DFT results

- ordered Hf$_{0.5}$Zr$_{0.5}$O$_{2}$ [Cmmm], substitutional Gd on the Hf site, under the most favourable growth conditions for the dopant, Δμ_Gd = -7.92 eV and Δμ_Hf = -9.21 eV relative to the elemental phases: r2SCAN with HSE06 band edges (remark: the host itself is unstable; the chemical potentials are unsure; the guest's 4f shell is frozen; not checked against measurements) E$_{f}$(q = +1, E$_{F}$ = E$_{VBM}$) 2.14 eV
- ordered Mg$_{0.75}$Cd$_{0.25}$Te [P$\bar{4}$3m], Cr at an interstitial site, atomically ordered alloy, growth limit most favourable to defect formation, chromium chemical potential of 0 eV measured from the element: r2SCAN+rVV10 with HSE06 band edges (remark: a lower state may be missing; an unsure finite-size correction; not checked against measurements) E$_{f}$(q = +3, E$_{F}$ = E$_{VBM}$) -0.26 eV
- ordered Ga$_{0.75}$Al$_{0.25}$P [P$\bar{4}$3m], Li at an interstitial site, atomically ordered alloy, growth limit most favourable to defect formation, lithium chemical potential of -0.9 eV measured from the element: r2SCAN with HSE06 band edges + a hydrogenic model with r2SCAN's band mass (remark: a lower state may be missing; not checked against measurements) E$_{f}$(q = 0, E$_{F}$ = E$_{VBM}$) 1.71 eV
- orthorhombic Sb2Se3 [Pnma], Bi on Se's site, on the 4c site with 3 Sb neighbours at a mean 2.87 Å, with the pure elements as reservoirs: DFT-HSE06 (remark: not checked against measurements) E$_{f}$(q = -1, E$_{F}$ = E$_{VBM}$) 2.18 eV